First-principles data

## amorphous InGaZnO4 with a low mass density of 4.75 g cm⁻³, O atom (bonded to 2 In and 1 Ga; 3.99 Å from the defect) at an O vacancy holding one H (charge +1; as H on metal; the missing O was bonded to 1 Ga and 2 Zn; nearest metals Ga at 1.8 Å, Zn at 2.1 Å, Zn at 2.8 Å, In at 3.1 Å and Ga at 3.7 Å)
DFT (r2SCAN) results
remark: such values missed their lab check; a learned potential made the glass
quadrupole coupling C_Q of ¹⁷O: 4.19 MHz
field-gradient asymmetry η: 0.63